DFT results

When AlSiF7 [#74] is calculated with hybrid DFT (HSE06), the calculated bandgap is 10.03 eV. We ran r2SCAN+rVV10 on MnAlSi [#43] and found that its electron DOS mass is 2.26 m_0, its minimum directional electron effective mass is 0.53 m_0, its heaviest principal electron mass is 2.76 m_0, its vertical energy gap from the conduction band edge to the next band up is 0.93 eV, its valence-band DOS effective mass is 2.37 m_0 and its minimum eigenvalue of the hole effective-mass tensor is 1.13 m_0. When Bi2HgO4 [#12] is calculated with r2SCAN+rVV10, the ΔE_f is -1.06 eV/atom. We ran DFT-PBE on Mn2PtAu [#123] and found that its magnetization M is 0.00 μ_B/atom. When cubic double perovskite barium zinc tungstate is calculated with DFT (r2SCAN), the volumetric mass density is 7.67 g/cm^3, the energy relative to the most stable decomposition products is -17 meV per atom and the atomization energy per atom is 5.76 eV/atom. When Na4H2O [R-3m] is calculated with rev-vdW-DF2, the average volume per atom is 15.6 Å^3/atom. When SbClF2 [#8] is calculated with HSE06+D3, the average volume per atom is 22.0 Å^3/atom. When bromine(I) fluoride [#62] is calculated with r2SCAN+rVV10, the average volume per atom is 21.8 Å^3/atom.